First-principles data

* MgP$_2$ (Pna2$_1$), (100) surface plane: r2SCAN ionization potential 4.63 eV